Simulation summary

Ti in place of one Si atom 2.8 Å below the Si/Ti-terminated C54-TiSi2(131) surface, shortest axis a, longest axis c / rev-vdW-DF2 / height of Ti relative to the top atomic plane of the clean surface: -2.95 Å / Ti off-centering distance: 0.21 Å / r(Ti–nearest Si): 2.60 Å / d(Ti–nearest Ti): 2.63 Å / atoms-in-molecules (AIM) charge of titanium: 0.88 e / Δr_max (host atoms): 0.19 Å